Calculated properties

| compound | space group | theory | remark | result |
|---|---|---|---|---|
| I4/mmm In(001) on Fm-3m RbCl(100) | - | r2SCAN+rVV10 | this method failed a lab check: work of separation | work of separation 0.238 J/m² |
| film of NaCl(100) (Fm-3m) on CuGaS₂(110) (I-42d), fit 2 | - | r2SCAN+rVV10 with HSE06 band edges | - | valence offset (film less substrate) -2.90 eV; conduction offset (film less substrate) 1.60 eV |
| Au(111) (Fm-3m)/Pt(111) (Fm-3m) | - | r2SCAN+rVV10 | - | work of separation 2.95 J/m²; shortest distance across 2.66 Å; contact potential -0.562 eV |
| Y₂O₂(O₂) | P3₁21 | DFT (r2SCAN) | - | calculated least direct gap 4.61 eV |
| Ti₃P(001) surface | I-4 | DFT (r2SCAN) | - | work function 3.94 eV |
| NaF(100) (Fm-3m)/KZnF₃(100) (Pm-3m) | - | r2SCAN+rVV10 | - | work of separation 0.545 J/m²; shortest distance across 2.14 Å; interface dipole -1.07 eV |
| Pbcn W2C(101) on Fd-3m Ge(111) | - | r2SCAN+rVV10 | this method failed a lab check: work of separation | work of separation 3.02 J/m² |
| TlCuTiTe₃ | Cmcm | DFT (r2SCAN) | - | volume 27.3 Å³ per atom |
| W₅Si₃(110) (I4/mcm)/TeO₂(110) (P4₁2₁2) interface | - | r2SCAN+rVV10 with HSE06 band edges | this method failed a lab check: a barrier's change between two metals on one substrate | electron barrier 2.57 eV; hole barrier 1.56 eV |
| interface of InAs₀.₂₅P₀.₇₅ with In₀.₂₅Al₀.₇₅As grown on InP(001) | - | HSE06 + SOC | - | electron barrier from the first layer into the second 0.636 eV; hole barrier from the first layer into the second 0.0233 eV; calculated first layer's gap 1.09 eV; calculated second layer's gap 1.75 eV |
| Ba₅As₃Br | P6₃/mcm | r2SCAN+rVV10 | - | density 5.31 g/cm³; energy above competing phases 46 meV/atom; cohesive energy 4.00 eV/atom |
| film of SiO₂(01-11) (P3₂21) on Al₂O₃(01-12) (R-3c), fit 2 | - | r2SCAN+rVV10 with HSE06 band edges | - | valence offset (film less substrate) -0.138 eV; conduction offset (film less substrate) -0.470 eV |